Computed values

* AgPdAuSn4 (No. 10): HSE (remark: doubtful: it includes the strain energy of another functional's geometry) energy of mixing from Pd2AuSn4 and Ag2AuSn4 in the R-3m structure 10.63 meV/atom